With r2SCAN+rVV10, we obtain for CdZn2Se3 [Cc] a dE_g/dP of 54.7 meV/GPa, a calculated ∂Eg/∂(ln V) of -3.43 eV, a calculated direct-gap volume deformation potential aV of -3.43 eV and an inverse volume compressibility of 62.7 GPa. With r2SCAN+rVV10, we obtain for SrCuSbTe3 [P2_1/m] a dE_g/dP of 64.6 meV/GPa, a calculated ∂Eg/∂(ln V) of -2.44 eV, a calculated direct-gap volume deformation potential aV of -2.67 eV and an inverse volume compressibility of 37.8 GPa.